Relaxed structures from a DFT study of the ligand transfer F* + SiCl3(CH3) → Cl* + SiFCl2(CH3), which hands Cl to a top In atom (originally bonded to 3 O and 3 F) on fluorinated bixbyite In2O3(111), with 3.4 F per nm²

They can include metastable forms and reference structures, such as a clean host or a free molecule. Learned potentials proposed many of the starting structures, and made any amorphous part.

A slab (CCl3F12H3In48O66Si), relaxed in r2SCAN+rVV10 with the first 43 atoms held:
134
Lattice="14.3236 0 0 -7.1618 12.4046 0 0 0 27.5" pbc="T T F"
F 4.151 0.143 6.001
F 12.12 3.526 6
F 5.206 8.733 6
F -0.077 6.39 6.285
F 1.662 9.144 6.285
F -1.592 9.274 6.285
O 3.451 6.006 6.653
O -3.689 6.41 6.653
O 0.23 12.391 6.653
O 8.844 3.03 6.839
O 5.36 3.228 6.839
O 7.274 6.145 6.839
O 10.521 0.148 6.889
O 2.026 3.216 6.889
O 8.93 9.039 6.889
In -1.907 5.341 7.19
In 3.485 8.084 7.189
In -1.586 11.382 7.19
In 3.672 1.929 7.34
In 7.034 1.99 7.258
In 10.812 2.217 7.339
In 9.079 5.097 7.258
In 5.366 5.315 7.258
In 6.993 8.256 7.339
In -0.003 8.269 7.433
In 1.715 5.209 7.535
In -3.512 8.311 7.535
In 1.789 11.287 7.535
In 0.351 2.24 7.654
In -5.401 10.977 7.653
In 5.042 11.591 7.654
O 1.878 0.639 7.798
O 12.827 1.309 7.797
O 6.772 10.455 7.797
O -0.246 4.362 8.107
O 3.502 10.012 8.106
O -3.265 10.432 8.107
O 5.278 0.785 8.201
O 11.001 4.179 8.202
O 5.2 7.438 8.201
O -1.668 7.31 8.318
O 1.661 7.307 8.317
O -0.001 10.191 8.318
O 7.311 2.247 9.328
O 5.448 4.946 9.329
O 8.719 5.214 9.33
O 10.552 1.847 9.532
O 3.483 2.338 9.534
O 7.444 8.217 9.536
O 1.935 4.872 9.707
O -3.913 8.292 9.71
O 1.973 11.643 9.706
O 0.291 2.024 9.83
O -5.563 11.137 9.836
O 5.264 11.649 9.835
In 2.062 0.869 10.15
In 12.537 1.356 10.145
In 5.419 1.281 10.211
In 10.493 4.056 10.208
In 5.563 7.063 10.208
In 6.882 10.181 10.158
In 0 4.14 10.311
In -3.588 10.331 10.322
In 3.575 10.337 10.311
In 7.159 4.132 10.366
In 8.759 1.204 10.461
In 3.825 4.213 10.464
In 1.784 6.92 10.47
In 8.896 6.986 10.472
In -2.062 7.4 10.473
In 0.273 10.487 10.47
O -0.295 6.25 10.787
O 1.896 9.023 10.788
O -1.609 9.538 10.791
O -1.929 3.401 10.927
O 5.18 9.039 10.93
O -3.264 12.368 10.939
O 6.886 0.047 11.118
O 10.839 5.938 11.129
O 3.761 6.421 11.127
O 5.597 3.038 11.381
O 8.887 3.327 11.378
O 6.994 6.029 11.378
O 1.661 0.986 12.28
O 12.644 0.968 12.287
O 7.167 10.472 12.308
O 9.132 0.847 12.462
O 0.249 3.931 12.516
O 3.33 4.074 12.464
O 9.021 7.486 12.473
O -3.897 10.212 12.543
O 3.631 10.66 12.518
O 1.49 6.966 12.826
O -1.866 7.631 12.821
O 0.382 10.206 12.825
In -0.353 6.034 12.973
In 2.112 9.081 12.973
In -1.764 9.693 12.977
In 14.315 0.01 13.127
In -1.713 3.066 13.094
In 5.361 9.395 13.096
In -3.669 12.349 13.113
In 7.343 0.012 13.314
In 3.502 6.043 13.323
In 10.644 6.345 13.323
In 10.844 0.183 13.446
In 1.894 2.922 13.436
In 8.961 2.956 13.459
In 5.237 3.155 13.462
In 7.276 6.27 13.457
In 8.742 9.288 13.49
O -2.023 5.058 13.749
O 3.791 8.123 13.749
O -1.759 11.64 13.715
O 7.057 2.114 13.872
O 8.96 5.048 13.872
O 5.46 5.226 13.875
O 3.659 1.841 14.021
O 10.893 2.258 14.009
O 6.905 8.286 13.997
F 0.062 1.876 14.332
F -5.558 11.496 14.293
F 5.501 11.533 14.326
F 2.174 4.746 14.641
F -4.114 8.097 14.643
F 1.96 11.919 14.641
H 1.11 0.561 16.34
Cl -3.259 11.025 16.394
Cl 8.07 9.591 16.636
C 1.352 0.288 17.367
Si -5.025 11.034 17.426
H 2.039 1.03 17.778
H 0.436 0.29 17.96
Cl -4.626 10.496 19.351

A slab (CCl3F12H3In48O66Si), relaxed in r2SCAN+rVV10 with the first 43 atoms held:
134
Lattice="14.3236 0 0 -7.1618 12.4046 0 0 0 27.5" pbc="T T F"
F 4.151 0.143 6.001
F 12.12 3.526 6
F 5.206 8.733 6
F -0.077 6.39 6.285
F 1.662 9.144 6.285
F -1.592 9.274 6.285
O 3.451 6.006 6.653
O -3.689 6.41 6.653
O 0.23 12.391 6.653
O 8.844 3.03 6.839
O 5.36 3.228 6.839
O 7.274 6.145 6.839
O 10.521 0.148 6.889
O 2.026 3.216 6.889
O 8.93 9.039 6.889
In -1.907 5.341 7.19
In 3.485 8.084 7.189
In -1.586 11.382 7.19
In 3.672 1.929 7.34
In 7.034 1.99 7.258
In 10.812 2.217 7.339
In 9.079 5.097 7.258
In 5.366 5.315 7.258
In 6.993 8.256 7.339
In -0.003 8.269 7.433
In 1.715 5.209 7.535
In -3.512 8.311 7.535
In 1.789 11.287 7.535
In 0.351 2.24 7.654
In -5.401 10.977 7.653
In 5.042 11.591 7.654
O 1.878 0.639 7.798
O 12.827 1.309 7.797
O 6.772 10.455 7.797
O -0.246 4.362 8.107
O 3.502 10.012 8.106
O -3.265 10.432 8.107
O 5.278 0.785 8.201
O 11.001 4.179 8.202
O 5.2 7.438 8.201
O -1.668 7.31 8.318
O 1.661 7.307 8.317
O -0.001 10.191 8.318
O 7.312 2.246 9.329
O 5.45 4.946 9.328
O 8.718 5.212 9.33
O 10.552 1.846 9.533
O 3.482 2.338 9.533
O 7.443 8.22 9.538
O 1.933 4.871 9.705
O -3.912 8.29 9.707
O 1.974 11.642 9.71
O 0.293 2.022 9.831
O -5.563 11.137 9.836
O 5.26 11.648 9.835
In 12.538 1.354 10.148
In 2.061 0.868 10.15
In 5.42 1.284 10.209
In 10.493 4.055 10.208
In 5.561 7.067 10.21
In 6.879 10.185 10.162
In 0.001 4.138 10.31
In -3.581 10.331 10.313
In 3.577 10.334 10.317
In 7.159 4.135 10.369
In 8.758 1.205 10.461
In 3.824 4.213 10.46
In 1.781 6.92 10.469
In 8.895 6.985 10.467
In -2.063 7.397 10.471
In 0.275 10.488 10.471
O -0.298 6.249 10.787
O 1.895 9.024 10.791
O -1.601 9.532 10.789
O -1.928 3.403 10.924
O 5.182 9.04 10.942
O -3.262 12.371 10.932
O 6.879 0.044 11.127
O 10.838 5.937 11.129
O 3.757 6.415 11.117
O 5.599 3.039 11.38
O 8.887 3.328 11.38
O 6.993 6.034 11.381
O 1.665 0.977 12.289
O 12.654 0.971 12.285
O 7.16 10.483 12.312
O 9.125 0.845 12.46
O 0.252 3.929 12.515
O 3.326 4.069 12.459
O 9.022 7.482 12.468
O -3.884 10.208 12.511
O 3.631 10.657 12.534
O 1.483 6.964 12.823
O -1.873 7.628 12.827
O 0.385 10.211 12.835
In -0.357 6.03 12.973
In 2.11 9.074 12.975
In -1.761 9.691 12.974
In -1.711 3.064 13.087
In 5.36 9.395 13.121
In -3.664 12.346 13.102
In 0.006 0.014 13.154
In 7.333 0.012 13.324
In 3.498 6.031 13.313
In 10.642 6.35 13.324
In 10.839 0.188 13.435
In 1.896 2.92 13.445
In 8.743 9.3 13.449
In 8.96 2.959 13.46
In 5.24 3.157 13.46
In 7.275 6.281 13.463
O -2.028 5.055 13.748
O 3.792 8.099 13.715
O -1.774 11.626 13.746
O 7.058 2.114 13.876
O 8.96 5.054 13.876
O 5.463 5.227 13.87
O 3.669 1.839 14.007
O 10.893 2.26 14.01
O 6.923 8.304 14.012
F 0.059 1.884 14.333
F -5.519 11.434 14.303
F 5.509 11.586 14.318
F 2.175 4.744 14.638
F -4.137 8.145 14.642
F 1.951 11.965 14.664
H 11.919 0.81 16.169
Cl 4.261 9.647 16.367
H 10.439 0.298 17.01
C 11.524 0.389 17.095
Cl 7.122 11.153 17.1
Si 5.113 11.156 17.466
H 11.756 1.085 17.903
Cl 4.823 10.684 19.429

A slab (CCl3F12H3In48O66Si), relaxed in r2SCAN+rVV10 with the first 43 atoms held:
134
Lattice="14.3236 0 0 -7.1618 12.4046 0 0 0 27.5" pbc="T T F"
F 4.151 0.143 6.001
F 12.12 3.526 6
F 5.206 8.733 6
F -0.077 6.39 6.285
F 1.662 9.144 6.285
F -1.592 9.274 6.285
O 3.451 6.006 6.653
O -3.689 6.41 6.653
O 0.23 12.391 6.653
O 8.844 3.03 6.839
O 5.36 3.228 6.839
O 7.274 6.145 6.839
O 10.521 0.148 6.889
O 2.026 3.216 6.889
O 8.93 9.039 6.889
In -1.907 5.341 7.19
In 3.485 8.084 7.189
In -1.586 11.382 7.19
In 3.672 1.929 7.34
In 7.034 1.99 7.258
In 10.812 2.217 7.339
In 9.079 5.097 7.258
In 5.366 5.315 7.258
In 6.993 8.256 7.339
In -0.003 8.269 7.433
In 1.715 5.209 7.535
In -3.512 8.311 7.535
In 1.789 11.287 7.535
In 0.351 2.24 7.654
In -5.401 10.977 7.653
In 5.042 11.591 7.654
O 1.878 0.639 7.798
O 12.827 1.309 7.797
O 6.772 10.455 7.797
O -0.246 4.362 8.107
O 3.502 10.012 8.106
O -3.265 10.432 8.107
O 5.278 0.785 8.201
O 11.001 4.179 8.202
O 5.2 7.438 8.201
O -1.668 7.31 8.318
O 1.661 7.307 8.317
O -0.001 10.191 8.318
O 7.311 2.246 9.328
O 5.447 4.946 9.329
O 8.72 5.213 9.33
O 10.553 1.846 9.533
O 3.481 2.337 9.536
O 7.444 8.218 9.537
O 1.936 4.873 9.706
O -3.913 8.291 9.709
O 1.972 11.644 9.706
O 0.291 2.023 9.831
O -5.562 11.138 9.836
O 5.262 11.649 9.833
In 12.537 1.354 10.148
In 2.059 0.869 10.155
In 5.417 1.281 10.211
In 10.495 4.054 10.209
In 5.563 7.064 10.208
In 6.881 10.183 10.158
In 0 4.14 10.311
In -3.586 10.332 10.319
In 3.575 10.338 10.311
In 7.16 4.132 10.365
In 8.758 1.205 10.461
In 3.824 4.213 10.465
In 1.784 6.92 10.469
In 8.897 6.986 10.469
In -2.062 7.4 10.472
In 0.274 10.487 10.469
O -0.294 6.253 10.785
O 1.896 9.024 10.787
O -1.607 9.537 10.789
O -1.927 3.399 10.93
O 5.179 9.038 10.93
O -3.265 12.37 10.941
O 6.882 0.046 11.12
O 10.841 5.937 11.128
O 3.761 6.422 11.128
O 5.598 3.039 11.38
O 8.887 3.327 11.379
O 6.995 6.03 11.377
O 1.656 0.982 12.291
O 12.641 0.96 12.287
O 7.162 10.475 12.306
O 9.128 0.845 12.462
O 0.256 3.938 12.51
O 3.33 4.076 12.466
O 9.024 7.482 12.471
O -3.89 10.207 12.533
O 3.628 10.66 12.518
O 1.491 6.968 12.827
O -1.867 7.629 12.823
O 0.382 10.207 12.826
In -0.352 6.033 12.97
In 2.112 9.082 12.972
In -1.763 9.692 12.973
In 14.312 0.009 13.147
In -1.707 3.062 13.098
In 5.361 9.395 13.096
In -3.669 12.346 13.115
In 7.339 0.012 13.315
In 3.502 6.044 13.322
In 10.646 6.344 13.323
In 10.843 0.183 13.445
In 1.894 2.923 13.44
In 8.962 2.956 13.459
In 5.238 3.157 13.46
In 7.277 6.271 13.456
In 8.741 9.289 13.475
O -1.763 11.634 13.729
O -2.021 5.056 13.75
O 3.792 8.124 13.752
O 7.057 2.114 13.875
O 8.961 5.049 13.876
O 5.461 5.228 13.877
O 3.664 1.841 14.013
O 10.892 2.258 14.008
O 6.909 8.288 13.998
F 0.025 1.907 14.308
F -5.55 11.46 14.279
F 5.498 11.527 14.33
F 2.174 4.746 14.644
F -4.122 8.106 14.647
F 1.958 11.92 14.644
Cl -3.333 11.16 16.464
Cl 8.039 9.634 16.676
Cl 1.089 0.519 17.087
Si -5.132 11.15 17.434
C -4.878 10.893 19.235
H -4.389 9.934 19.41
H -4.251 11.689 19.64
H -5.836 10.9 19.755

A slab (CCl3F12H3In48O66Si), relaxed in r2SCAN+rVV10 with the first 43 atoms held:
134
Lattice="14.3236 0 0 -7.1618 12.4046 0 0 0 27.5" pbc="T T F"
F 4.151 0.143 6.001
F 12.12 3.526 6
F 5.206 8.733 6
F -0.077 6.39 6.285
F 1.662 9.144 6.285
F -1.592 9.274 6.285
O 3.451 6.006 6.653
O -3.689 6.41 6.653
O 0.23 12.391 6.653
O 8.844 3.03 6.839
O 5.36 3.228 6.839
O 7.274 6.145 6.839
O 10.521 0.148 6.889
O 2.026 3.216 6.889
O 8.93 9.039 6.889
In -1.907 5.341 7.19
In 3.485 8.084 7.189
In -1.586 11.382 7.19
In 3.672 1.929 7.34
In 7.034 1.99 7.258
In 10.812 2.217 7.339
In 9.079 5.097 7.258
In 5.366 5.315 7.258
In 6.993 8.256 7.339
In -0.003 8.269 7.433
In 1.715 5.209 7.535
In -3.512 8.311 7.535
In 1.789 11.287 7.535
In 0.351 2.24 7.654
In -5.401 10.977 7.653
In 5.042 11.591 7.654
O 1.878 0.639 7.798
O 12.827 1.309 7.797
O 6.772 10.455 7.797
O -0.246 4.362 8.107
O 3.502 10.012 8.106
O -3.265 10.432 8.107
O 5.278 0.785 8.201
O 11.001 4.179 8.202
O 5.2 7.438 8.201
O -1.668 7.31 8.318
O 1.661 7.307 8.317
O -0.001 10.191 8.318
O 7.3 2.249 9.333
O 5.437 4.943 9.333
O 8.711 5.205 9.326
O 10.548 1.844 9.533
O 3.478 2.343 9.547
O 7.45 8.217 9.533
O 1.937 4.875 9.713
O -3.909 8.286 9.707
O 1.968 11.648 9.705
O 0.294 2.021 9.833
O -5.56 11.135 9.831
O 5.258 11.649 9.832
In 2.058 0.864 10.148
In 12.537 1.351 10.15
In 6.879 10.184 10.144
In 5.413 1.293 10.209
In 10.488 4.044 10.205
In 5.571 7.065 10.203
In -0.001 4.142 10.319
In -3.579 10.328 10.301
In 3.571 10.336 10.315
In 7.149 4.138 10.369
In 8.751 1.207 10.461
In 3.813 4.217 10.497
In 1.781 6.924 10.48
In 8.902 6.979 10.462
In -2.057 7.386 10.472
In 0.278 10.49 10.47
O -0.294 6.242 10.802
O 1.899 9.03 10.794
O -1.601 9.538 10.771
O -1.932 3.39 10.925
O 5.185 9.043 10.925
O -3.261 12.367 10.926
O 6.869 0.049 11.128
O 10.83 5.925 11.112
O 3.776 6.418 11.122
O 5.574 3.053 11.39
O 8.874 3.328 11.38
O 7.003 6.039 11.379
O 1.66 0.95 12.294
O 12.649 0.951 12.292
O 7.175 10.474 12.288
O 9.12 0.847 12.459
O 0.255 3.914 12.515
O 3.295 4.11 12.526
O 9.041 7.476 12.47
O -3.883 10.209 12.507
O 3.622 10.665 12.519
O 1.517 6.974 12.789
O -1.887 7.619 12.777
O 0.375 10.213 12.819
In -1.759 9.677 12.945
In -0.329 6.039 13.014
In 2.108 9.086 13
In -1.708 3.058 13.09
In 5.381 9.412 13.089
In -3.651 12.329 13.087
In 7.153 12.391 13.159
In 7.33 0.01 13.315
In 3.561 6.095 13.305
In 10.658 6.331 13.304
In 10.838 0.186 13.435
In 1.88 2.863 13.439
In 8.753 9.295 13.442
In 8.959 2.953 13.459
In 5.239 3.166 13.474
In 7.302 6.286 13.459
O -2.022 5.048 13.731
O 3.83 8.146 13.732
O -1.771 11.6 13.769
O 7.052 2.111 13.878
O 8.974 5.049 13.877
O 5.494 5.236 13.865
O 3.685 1.814 13.978
O 10.891 2.255 14.003
O 6.937 8.309 14.009
F 0.041 1.84 14.33
F -5.552 11.399 14.324
F 5.502 11.492 14.323
F -4.106 8.156 14.651
F 1.949 11.953 14.65
Cl 2.04 4.794 15.181
F -0.407 7.2 15.24
H -1.383 10.206 15.764
Cl 1.676 9.047 16.039
H -2.455 8.929 16.392
Si -0.139 8.203 16.465
C -1.493 9.43 16.531
H -1.495 9.935 17.499
Cl 0.023 7.073 18.126

A slab (CCl3F12H3In48O66Si), relaxed in r2SCAN+rVV10 with the first 43 atoms held:
134
Lattice="14.3236 0 0 -7.1618 12.4046 0 0 0 27.5" pbc="T T F"
F 4.151 0.143 6.001
F 12.12 3.526 6
F 5.206 8.733 6
F -0.077 6.39 6.285
F 1.662 9.144 6.285
F -1.592 9.274 6.285
O 3.451 6.006 6.653
O -3.689 6.41 6.653
O 0.23 12.391 6.653
O 8.844 3.03 6.839
O 5.36 3.228 6.839
O 7.274 6.145 6.839
O 10.521 0.148 6.889
O 2.026 3.216 6.889
O 8.93 9.039 6.889
In -1.907 5.341 7.19
In 3.485 8.084 7.189
In -1.586 11.382 7.19
In 3.672 1.929 7.34
In 7.034 1.99 7.258
In 10.812 2.217 7.339
In 9.079 5.097 7.258
In 5.366 5.315 7.258
In 6.993 8.256 7.339
In -0.003 8.269 7.433
In 1.715 5.209 7.535
In -3.512 8.311 7.535
In 1.789 11.287 7.535
In 0.351 2.24 7.654
In -5.401 10.977 7.653
In 5.042 11.591 7.654
O 1.878 0.639 7.798
O 12.827 1.309 7.797
O 6.772 10.455 7.797
O -0.246 4.362 8.107
O 3.502 10.012 8.106
O -3.265 10.432 8.107
O 5.278 0.785 8.201
O 11.001 4.179 8.202
O 5.2 7.438 8.201
O -1.668 7.31 8.318
O 1.661 7.307 8.317
O -0.001 10.191 8.318
O 7.302 2.255 9.331
O 5.437 4.945 9.333
O 8.715 5.208 9.327
O 10.548 1.845 9.534
O 3.476 2.344 9.546
O 7.448 8.218 9.533
O 1.935 4.876 9.715
O -3.91 8.286 9.705
O 1.969 11.648 9.705
O 0.294 2.022 9.834
O -5.561 11.133 9.832
O 5.259 11.648 9.832
In 2.058 0.862 10.147
In 12.537 1.35 10.148
In 6.878 10.184 10.146
In 5.412 1.297 10.207
In 10.491 4.048 10.206
In 5.569 7.066 10.204
In 0 4.141 10.322
In -3.578 10.325 10.305
In 3.571 10.334 10.312
In 7.151 4.14 10.368
In 8.75 1.208 10.46
In 3.814 4.218 10.496
In 1.781 6.921 10.482
In 8.901 6.982 10.461
In -2.055 7.39 10.472
In 0.276 10.492 10.468
O -0.298 6.243 10.809
O 1.904 9.021 10.785
O -1.604 9.527 10.779
O -1.93 3.391 10.924
O 5.183 9.04 10.93
O -3.26 12.365 10.921
O 6.869 0.06 11.118
O 10.837 5.933 11.115
O 3.776 6.421 11.13
O 5.576 3.057 11.388
O 8.879 3.332 11.38
O 7.005 6.041 11.376
O 1.659 0.945 12.292
O 12.646 0.951 12.291
O 7.168 10.474 12.289
O 9.118 0.851 12.461
O 0.254 3.914 12.528
O 3.291 4.108 12.518
O 9.039 7.479 12.469
O -3.88 10.205 12.511
O 3.62 10.664 12.513
O 1.509 6.967 12.804
O -1.872 7.624 12.83
O 0.384 10.234 12.761
In -0.339 6.031 13.018
In 2.098 9.087 12.987
In -1.744 9.682 12.96
In -1.714 3.051 13.088
In 5.367 9.409 13.095
In -3.648 12.324 13.082
In 7.151 12.39 13.159
In 7.324 0.016 13.308
In 3.556 6.094 13.313
In 10.652 6.332 13.303
In 10.834 0.18 13.434
In 1.886 2.855 13.437
In 8.744 9.299 13.438
In 8.96 2.955 13.459
In 5.237 3.169 13.472
In 7.299 6.286 13.456
O -2.041 5.037 13.721
O 3.802 8.154 13.756
O -1.767 11.603 13.76
O 7.052 2.116 13.876
O 8.971 5.05 13.88
O 5.493 5.239 13.861
O 3.692 1.808 13.966
O 10.888 2.247 14.009
O 6.927 8.307 14.003
F 0.044 1.833 14.332
F -5.559 11.393 14.325
F 5.495 11.493 14.322
F 1.947 11.918 14.638
F -4.135 8.147 14.66
Cl 2.157 4.729 15.211
F -0.302 6.74 15.394
Cl 0.757 9.389 15.887
H -2.564 8.456 16.252
Si -0.254 7.765 16.628
C -1.959 8.182 17.122
H -2.425 7.313 17.592
H -1.965 9.008 17.835
Cl 0.84 6.903 18.086

A slab (ClF11In48O66), relaxed in r2SCAN+rVV10 with the first 43 atoms held:
126
Lattice="14.3236 0 0 -7.1618 12.4046 0 0 0 27.5" pbc="T T F"
F 4.151 0.143 6.001
F 12.12 3.526 6
F 5.206 8.733 6
F -0.077 6.39 6.285
F 1.662 9.144 6.285
F -1.592 9.274 6.285
O 3.451 6.006 6.653
O -3.689 6.41 6.653
O 0.23 12.391 6.653
O 8.844 3.03 6.839
O 5.36 3.228 6.839
O 7.274 6.145 6.839
O 10.521 0.148 6.889
O 2.026 3.216 6.889
O 8.93 9.039 6.889
In -1.907 5.341 7.19
In 3.485 8.084 7.189
In -1.586 11.382 7.19
In 3.672 1.929 7.34
In 7.034 1.99 7.258
In 10.812 2.217 7.339
In 9.079 5.097 7.258
In 5.366 5.315 7.258
In 6.993 8.256 7.339
In -0.003 8.269 7.433
In 1.715 5.209 7.535
In -3.512 8.311 7.535
In 1.789 11.287 7.535
In 0.351 2.24 7.654
In -5.401 10.977 7.653
In 5.042 11.591 7.654
O 1.878 0.639 7.798
O 12.827 1.309 7.797
O 6.772 10.455 7.797
O -0.246 4.362 8.107
O 3.502 10.012 8.106
O -3.265 10.432 8.107
O 5.278 0.785 8.201
O 11.001 4.179 8.202
O 5.2 7.438 8.201
O -1.668 7.31 8.318
O 1.661 7.307 8.317
O -0.001 10.191 8.318
O 7.299 2.252 9.333
O 5.434 4.945 9.335
O 8.716 5.209 9.328
O 10.546 1.845 9.533
O 3.476 2.345 9.548
O 7.449 8.216 9.533
O 1.938 4.876 9.713
O -3.907 8.285 9.707
O 1.966 11.65 9.704
O 0.292 2.017 9.831
O -5.559 11.133 9.831
O 5.262 11.649 9.829
In 2.058 0.862 10.146
In 12.534 1.351 10.149
In 6.881 10.182 10.146
In 5.412 1.294 10.21
In 10.49 4.05 10.208
In 5.57 7.066 10.204
In -0.003 4.136 10.309
In -3.577 10.326 10.309
In 3.574 10.34 10.306
In 7.149 4.139 10.369
In 8.75 1.208 10.463
In 3.813 4.218 10.502
In 1.781 6.924 10.474
In 8.903 6.981 10.464
In -2.054 7.39 10.475
In 0.271 10.493 10.469
O -0.294 6.24 10.796
O 1.897 9.031 10.778
O -1.601 9.527 10.789
O -1.934 3.39 10.926
O 5.182 9.04 10.929
O -3.262 12.367 10.925
O 6.87 0.052 11.126
O 10.843 5.931 11.125
O 3.771 6.426 11.129
O 5.571 3.056 11.391
O 8.876 3.331 11.379
O 7 6.037 11.379
O 12.645 0.949 12.289
O 1.658 0.95 12.292
O 7.173 10.473 12.287
O 9.117 0.851 12.465
O 0.256 3.905 12.494
O 3.292 4.12 12.531
O 9.037 7.475 12.467
O -3.881 10.205 12.511
O 3.627 10.672 12.501
O 1.505 6.988 12.793
O -1.853 7.617 12.831
O 0.38 10.217 12.815
In -0.32 6.016 12.993
In 2.114 9.103 12.964
In -1.756 9.678 12.976
In -1.706 3.053 13.093
In 5.374 9.414 13.095
In -3.653 12.329 13.09
In 7.151 12.39 13.154
In 7.328 0.012 13.322
In 3.553 6.106 13.311
In -3.66 6.342 13.322
In 10.836 0.185 13.436
In 1.878 2.863 13.433
In 8.751 9.293 13.445
In 8.96 2.958 13.46
In 5.239 3.171 13.476
In 7.303 6.286 13.458
O -2.007 5.047 13.742
O 3.801 8.164 13.754
O -1.77 11.612 13.751
O 7.052 2.119 13.875
O 8.978 5.052 13.874
O 5.487 5.245 13.866
O 3.681 1.822 13.972
O 10.891 2.254 14.001
O 6.927 8.307 14.001
F 0.027 1.849 14.317
F -5.556 11.403 14.316
F 5.497 11.489 14.316
F -4.124 8.144 14.637
F 1.956 11.907 14.631
Cl 1.96 4.821 15.149
